near-interface V_Si in the Si(001)/SiO2 system, interface model 3, 7.6 Å deep on the Si side of interface 1, 4 Si bonds at the site by HISS (remark: one site in one model; one charge is only metastable; the same calculation in HSE06 missed its lab check) → +2/+1 trap level above the silicon valence band edge -0.14 eV
O_i near the interfaces of the HfO2/SiO2/Si(110) stack, 4.0 Å into the amorphous HfO2 from interface 3, the second interface of SiO2 with HfO2, bonded to 2 Hf + 1 O at charge 0, bonded to 3 Hf at charge -2 by HISS (remark: one site in one model; one charge is only metastable; the defect moves or rebonds away from this site; its depth differs with its charge; the same calculation in HSE06 missed its lab check) → 0/-2 trap level above the silicon valence band edge -1.34 eV
interstitial H near the Si(001)/Si2N2O interface, amorphous Si2N2O layer, 0.4 Å away from interface 2, bonded to 1 nitrogen atom(s) when the charge is +1 and 1 when it is -1 by HSE06 (remark: one site in one model; one charge is only metastable; the H stays a proton, with its electrons on the stack's own atoms; this method missed its lab check) → +1/0 trap level above the silicon valence band edge 1.83 eV, trap depth below the Si conduction band, +1/0 transition -0.71 eV, defect level (+1/0) above E_V of a-Si2N2O 3.60 eV, (+1/0) charge transition level below the CBM of amorphous Si2N2O 1.41 eV, +1/-1 trap level above the silicon valence band edge 1.37 eV, trap depth below the Si conduction band, +1/-1 transition -0.24 eV
O-vacancy–2H complex near the interface of a Si4O5N2 overlayer on Si(001), 0.3 angstroms inside the Si4O5N2 (amorphous) from interface 1 by TASK (remark: one site in one model; one charge is only metastable; the passivant doesn't stay bonded at the defect; its depth differs with its charge; the same calculation in HSE06 missed its lab check) → +2/+1 trap level above the silicon valence band edge -1.19 eV
N DB with two Si back bonds near the Si3N4/(001) Si interface, distance from interface 1 into the Si: 0.6 Å by TASK (remark: one site in one model; one charge is only metastable; the same calculation in HSE06 failed its lab check) → +1/0 trap level above the silicon valence band edge -0.88 eV